{"formula": "wurtzite-type AlN with zinc substituted on 16.7% and silicon on 16.7% of the cation sites", "case": "cell relaxed to zero stress, single Al₃₂Zn₈Si₈N₄₈ SQS, all units switched together via the layered hexagonal phase", "xc": "HSE06 on r2SCAN+rVV10 geometries", "theoretical band gap (at the transition state) [eV]": 3.52}
{"formula": "ZrO₂ (polar orthorhombic Pca2₁) doped with Pb on 3.12% of the cation sublattice and charge-balanced by vacancies on 1.56% of O sites", "case": "zero external stress, single Zr₃₁PbO₆₃ SQS cell, lowest-lying free (unconstrained) switching path found, 32-f.u. cell", "xc": "HSE06 on r2SCAN+rVV10 geometries", "theoretical band gap (at the transition state) [eV]": 4.20}
{"formula": "ZrO₂ (polar orthorhombic Pca2₁) doped with Ca on 3.12% of the cation sublattice and charge-balanced by vacancies on 1.56% of O sites", "case": "in-plane lattice fixed to the polar phase's (001) plane at +3% biaxial strain, most stable orientation of this phase, one Zr₃₁CaO₆₃ special quasirandom structure", "xc": "r2SCAN+rVV10", "remark": "not checked against measurements", "theoretical band gap (counting any defect levels) [eV]": 3.94}
{"formula": "180° domain wall on the (31-40) plane in wurtzite GaN", "case": "stepped IDB* (a kink each 3½ cells), propagating through movement of those kinks, under +1% c-plane biaxial strain", "xc": "r2SCAN+rVV10", "remark": "not checked against measurements; small changes of the gap are unreliable", "theoretical band gap (of a single domain, on the supercell's k-mesh) [eV]": 2.26, "theoretical band gap (with the walls, on the supercell's k-mesh) [eV]": 2.24, "valence band edge relative to a single domain's [eV]": 0.05, "conduction band edge relative to a single domain's [eV]": 0.02}
{"formula": "2D heterojunction of monolayer BN and polar α-In₂Se₃-structured monolayer Ga₂Se₃", "case": "√7×√7 on √3×√3 cells, rotated by 11°, the polar layer strained to fit, the polar layer's dipole away from BN, which lies on its sixfold side", "xc": "rev-vdW-DF2", "remark": "not checked against measurements", "theoretical band gap [eV]": 0.86}
{"formula": "nonpolar orthorhombic Pbcn polymorph of HfO₂ at an Te cation fraction of 6.25%", "case": "fully relaxed Hf₃₀Te₂O₆₄ supercell, one special quasi-random structure", "xc": "HSE06 on r2SCAN+rVV10 geometries", "remark": "not checked against measurements", "theoretical band gap (counting any defect levels) [eV]": 4.64}
{"formula": "Zr:HfO₂, tetragonal P42/nmc, 75% cation-site substitution, dopants ordered into adjacent cation planes in turn perpendicular to the polar-phase b axis", "case": "σ = 0, Zr₂₄Hf₈O₆₄ supercell", "xc": "r2SCAN+rVV10", "theoretical band gap (counting any defect levels) [eV]": 4.70}
{"formula": "Al₀.₆₇Sc₀.₃₃N:As (wurtzite, 2.08% of anion sites substituted)", "case": "fully relaxed Al₃₂Sc₁₆N₄₇As supercell, one special quasi-random structure", "xc": "HSE", "remark": "this method missed its lab check", "theoretical band gap (counting any defect levels) [eV]": 3.67}
{"formula": "vacancy-compensated Gd-doped Hf₀.₅Zr₀.₅O₂ (monoclinic, P21/c) with 6.25% Gd on cation sites and 1.56% vacancies on O sites", "case": "in-plane lattice fixed to the polar phase's (001) plane at +3% biaxial strain, most stable orientation of this phase, one Hf₁₅Zr₁₅Gd₂O₆₃ special quasirandom structure", "xc": "HSE06 on r2SCAN+rVV10 geometries", "remark": "not checked against measurements; 4f levels left out", "theoretical band gap (counting any defect levels) [eV]": 5.32}
{"formula": "rutile TiO2", "case": "(101) film at +3% biaxial strain, space group P1", "xc": "GGA-PBEsol", "remark": "not checked against measurements", "theoretical band gap [eV]": 2.01}
{"formula": "brookite TiO₂ alloyed with Ce on the Ti sublattice (3 Ce per 8 formula units)", "case": "space group P1, single quasi-random configuration, relaxed stress-free cell", "xc": "HSE06 on r2SCAN+rVV10 geometries", "remark": "not checked against measurements; the brookite cell is partly reconstructed; the brookite cell's phonons weren't tested", "theoretical band gap [eV]": 3.36}
{"formula": "180° domain wall on the (110) plane of Pca2_1 Zr₀.₇₅Hf₀.₂₅O₂", "case": "a twin that exchanges a and b, by the operation (b,-a,-c), cations ordered with one Hf in each 12-atom cell", "xc": "r2SCAN+rVV10", "remark": "not checked against measurements", "theoretical band gap (of a single domain, on the supercell's k-mesh) [eV]": 4.48, "theoretical band gap (with the walls, on the supercell's k-mesh) [eV]": 4.28, "valence band edge relative to a single domain's [eV]": 0.05, "conduction band edge relative to a single domain's [eV]": -0.15}
{"formula": "antipolar o-ZrO₂ (Pbca) containing 6.25% Y and 3.12% Si on a cation basis plus compensating V_O on 1.56% of the O sublattice", "case": "fully relaxed Zr₂₉Y₂SiO₆₃ supercell, one special quasi-random structure", "xc": "HSE06 on r2SCAN+rVV10 geometries", "remark": "not checked against measurements", "theoretical band gap (counting any defect levels) [eV]": 5.37}
{"formula": "O-deficient Si-doped monoclinic Hf₀.₅Zr₀.₅O₂ (P21/c), 3.12% of cations replaced by Si and 1.56% of O sites vacant without charge compensation", "case": "fully relaxed Zr₁₆Hf₁₅SiO₆₃ supercell, one special quasi-random structure", "xc": "r2SCAN+rVV10", "remark": "not checked against measurements", "theoretical band gap (counting any defect levels) [eV]": 1.09}
{"formula": "orthorhombic antipolar Hf₀.₅Zr₀.₅O₂ (space group No. 61, Pbca) containing yttrium on 12.5% and tantalum on 12.5% of its cation sites", "case": "fully relaxed Hf₁₂Zr₁₂Y₄Ta₄O₆₄ supercell, one special quasi-random structure", "xc": "HSE06 on r2SCAN+rVV10 geometries", "remark": "not checked against measurements", "theoretical band gap (counting any defect levels) [eV]": 5.11}
{"formula": "monoclinic (P21/c) Hf0.75Zr0.25O2 with Sr on 3.12% of the cation sites and compensating vacancies on 1.56% of the O sites", "case": "stress-free, one quasi-random Hf23Zr8SrO63 cell", "xc": "HSE", "remark": "not checked against measurements", "theoretical band gap (counting any defect levels) [eV]": 5.37}